{"compound": "YPbPI2", "space_group": "P-6m2", "system": "under 2 GPa pressure", "method": "PBE+D3(BJ)", "a-axis length [Å]": 4.414, "lattice parameter c [Å]": 11.20, "density [g/cm³]": 5.104, "⟨dNN⟩ [Å]": 2.981, "shortest Y–X distance (X in the first shell) [Å]": 2.549, "maximum first-shell bond length around yttrium [Å]": 2.549}